Task: estimate the PBEsol result for diffusion of the pair of substitutional In and a vacancy on Ni sites along the Σ3 (111)[1-10] symmetric tilt grain boundary in CsCl-type NiAl (remark: not checked against measurements).
Answer: segregation energy from the same defect in bulk NiAl (negative if bound) -1.71 eV